DFT results

Calculations on a Mg-on-B substitution paired with a C-on-N substitution in hexagonal BN (at the measured lattice, charge +1, spin 1/2, about Cs symmetry, nucleus: B with 2 N at 1.42 to 1.45 Å and 1 C at 1.49 Å, 2.93 Å from the atom with the most spin, mean of 2 alike) with r2SCAN on HSE06 geometries (remark: in a test radical the isotropic part was over 25% off the all-electron value) yield an isotropic ¹¹B hyperfine coupling constant of 13.9 MHz and a b(¹¹B) (A∥ = a + 2b) of -2.22 MHz.